Calculated properties

1. Pb2VTi5O (No. 8): r²SCAN-L (remark: doubtful: it includes the strain energy of another functional's geometry) mixing enthalpy with respect to P-3m1 Ti6Pb2O and P-3m1 V6Pb2O -4.606 meV per atom